PBEsol + Landauer transport run on Σ3 (112) symmetric tilt grain boundary about the [1-10] axis in CsCl-type NiAl, with S substituting for Ni, 2.49 solute atoms/nm² (remark: the same calculation in r2SCAN missed its lab check on pure metals' clean boundaries; may not be converged) finished: change in specific resistance relative to the clean grain boundary = 0.496 fΩ m², Sharvin-corrected specific resistance = 0.776 fΩ m², mean electron reflection probability = 44.9 %, G/A (Landauer) = 0.5789 ×10¹⁵ S/m²
r²SCAN + Landauer transport run on interstitial nitrogen impurity in an asymmetric Σ75 coincidence boundary of fcc copper, (3 -4 0)/(2 -11 10), 52.2°, site ranked 1 of 90 by stability with a machine-learned interatomic potential (1 = most stable), 1.04 solute atoms/nm² (remark: this method missed its lab check on pure metals' clean boundaries) finished: change in specific resistance relative to the clean grain boundary = 0.106 fΩ m², Sharvin-corrected specific resistance = 0.301 fΩ m², mean electron reflection probability = 26.0 %, G/A (Landauer) = 0.8638 ×10¹⁵ S/m²
r²SCAN + Landauer transport run on Mo-decorated (20-21)[1-210] symmetric tilt grain boundary in hcp Ru, sitting substitutionally on Ru positions, solute excess counted as 1.39 solute atoms per nm² (remark: this method missed its lab check on pure metals' clean boundaries; may not be converged) finished: change in specific resistance relative to the clean grain boundary = 0.053 fΩ m², Sharvin-corrected specific resistance = 0.520 fΩ m², mean electron reflection probability = 43.8 %, G/A (Landauer) = 0.8436 ×10¹⁵ S/m²
LAK + Landauer transport run on C_i at the Σ17 (1 -5 5)/(-7 -1 1) asymmetric GB of bcc Mo, 61.9° misorientation, site ranked 54 of 64 by stability with a machine-learned interatomic potential (1 = most stable), 0.71 solute atoms/nm² (remark: the same calculation in r2SCAN missed its lab check on pure metals' clean boundaries) finished: change in specific resistance relative to the clean grain boundary = 0.020 fΩ m², Sharvin-corrected specific resistance = 1.04 fΩ m², mean electron reflectivity seen from the (1 -5 5) grain = 53.5 %, mean electron reflectivity seen from the (-7 -1 1) grain = 56.2 %, G/A (Landauer) = 0.5254 ×10¹⁵ S/m²
PBEsol + Landauer transport run on Σ3 (112) symmetric tilt grain boundary about the [1-10] axis in CsCl-type RuAl, with S substituting for Al, 1.15 solute atoms/nm² (remark: the same calculation in r2SCAN missed its lab check on pure metals' clean boundaries; may not be converged) finished: change in specific resistance relative to the clean grain boundary = 0.025 fΩ m², Sharvin-corrected specific resistance = 0.647 fΩ m², mean electron reflection probability = 46.9 %, G/A (Landauer) = 0.7251 ×10¹⁵ S/m²
r²SCAN + Landauer transport run on fcc Ir Σ3(111)[1-10] symmetric tilt GB (coherent twin) with Al solute, sitting substitutionally on Ir positions, solute excess counted as 3.12 solute atoms per nm² (remark: this method missed its lab check on pure metals' clean boundaries; may not be converged) finished: change in specific resistance relative to the clean grain boundary = 0.283 fΩ m², Sharvin-corrected specific resistance = 0.381 fΩ m², mean electron reflection probability = 41.8 %, G/A (Landauer) = 1.098 ×10¹⁵ S/m²
PBEsol + Landauer transport run on Σ5 (210)[001] symmetric tilt grain boundary of Cu3Au-type Al₃Sc with substitutional Sc on Al sites, 2.68 solute atoms/nm² (remark: the same calculation in r2SCAN missed its lab check on pure metals' clean boundaries; may not be converged) finished: change in specific resistance relative to the clean grain boundary = 0.52 fΩ m², Sharvin-corrected specific resistance = 2.00 fΩ m², mean electron reflection probability = 53.6 %, G/A (Landauer) = 0.2684 ×10¹⁵ S/m²
LAK + Landauer transport run on C interstitial at the (-5 -3 4)/(-3 2 1) asymmetric GB (31°) of θ-CuAl₂, site ranked 68 of 95 by stability with a machine-learned interatomic potential (1 = most stable), 0.91 solute atoms/nm² (remark: the same calculation in r2SCAN missed its lab check on pure metals' clean boundaries; it moved off that site as it relaxed) finished: change in specific resistance relative to the clean grain boundary = 0.116 fΩ m², Sharvin-corrected specific resistance = 1.15 fΩ m², mean electron reflectivity seen from the (-5 -3 4) grain = 52.4 %, mean electron reflectivity seen from the (-3 2 1) grain = 50.9 %, G/A (Landauer) = 0.4492 ×10¹⁵ S/m²
PBEsol + Landauer transport run on Mn at the Σ5 (001) twist grain boundary in fcc Rh, substituting for Rh, 1.38 solute atoms per nm² (remark: the same calculation in r2SCAN missed its lab check on pure metals' clean boundaries; what a magnetic solute adds depends strongly on the functional; may not be converged) finished: change in specific resistance relative to the clean grain boundary = 0.035 fΩ m², Sharvin-corrected specific resistance = 0.456 fΩ m², mean electron reflection probability = 51.9 %, G/A (Landauer) = 1.138 ×10¹⁵ S/m²
LAK + Landauer transport run on interstitial H at the (101) twin boundary in MnP-type NiSi, 1.98 solute atoms per nm² (remark: the same calculation in r2SCAN missed its lab check on pure metals' clean boundaries; a lower structure may exist; may not be converged) finished: change in specific resistance relative to the clean grain boundary = -0.3 fΩ m², Sharvin-corrected specific resistance = 1.46 fΩ m², mean electron reflection probability = 47.4 %, G/A (Landauer) = 0.3256 ×10¹⁵ S/m²